DFT results

We ran PBE+D3(BJ) on a neutral titanium self-interstitial (Ti_i) in TaTiSe4 in P-6m2, No. 187 (relative to the pure elements, supercell of 24 atoms) and found that its formation energy is -2.53 eV.

When AlIn3Ga2As6 in P1, No. 1 is calculated with MACE-MPA-0 (machine-learned potential), the formation energy is -0.30 eV per atom.

We ran PBEsol0 on Sr2ZrTiO6 in I4/m and found that its calculated widest gap near the Fermi level is 4.970 eV and its calculated gap between filled and empty levels is 4.970 eV.

When a (100) slab of TiSi in Cmmm, No. 65 (thickness t = 12.7 Å) is calculated with GGA-PBEsol, the mean distance to the nearest neighbour is 2.610 Å, the distance between the film's outermost nuclei is 10.90 Å and the shortest distance between two atoms is 2.589 Å.

We ran GGA-PBE on IrCo2Pt3 in P-3m1, No. 164 (remark: doubtful: it includes the strain energy of another functional's geometry) and found that its formation energy is 0.03 eV per atom.

When Bi2Sb2S3Se3 in Cm is calculated with PET-OMAD-S+D3(BJ) (machine-learned potential), the formation energy is -0.35 eV per atom.

We ran PET-OMat-S (machine-learned potential) on neutral interstitial hydrogen (H_i) in WZ AlAs (supercell of 36 atoms, under aluminum-rich conditions) and found that its formation energy is 1.28 eV.

When Cs2HgO2 in I4/mmm is calculated with GGA-PBE, the calculated band gap is 2.20 eV.